DFT results

| compound | symmetry | system | method | result |
|---|---|---|---|---|
| Y<sub>7</sub>LuC<sub>3</sub>N | R3m, #160 | - | PBEsol | electronic density of states near the Fermi level (within about 0.4 eV) 0.794 states/eV per atom; alloy formation enthalpy from the R-3m parent compounds Y<sub>8</sub>C<sub>3</sub>N and Lu<sub>8</sub>C<sub>3</sub>N 0.003 meV atom⁻¹ |
| Sc<sub>6</sub>Te<sub>3</sub>SeS<sub>2</sub> | C2/m, #12 | neutral scandium-on-tellurium antisite defect (Sc<sub>Te</sub>) (site 2 of 2), 36-atom supercell | HSE06 | electronic density of states near the Fermi level (within about 0.4 eV) 0.439 states/eV per atom |
| PtAg3 | Pm-3m | Fe substituting for Pt, 1 in 8 | LDA | electronic density of states near the Fermi level (within about 0.4 eV) 0.429 states/eV per atom; spin polarization near the Fermi level -32.14 %; net spin magnetic moment per cell 3.161 Bohr magnetons; largest on-site spin moment 3.128 Bohr magnetons |
| TaRuPt<sub>2</sub> | P4/mmm, #123 | tungsten on the tantalum site (W<sub>Ta</sub>), site fraction 1/8 | HSE06 | electronic density of states near the Fermi level (within about 0.4 eV) 0.428 states/eV per atom |